Within GGA-PBEsol, a (100) slab of SrCuPtGe2 in I-4m2 (film 6.4 angstroms in thickness) (remark: doubtful) is found to have a N(E) within ~0.2 eV of E_F of 0.548 states/eV per atom.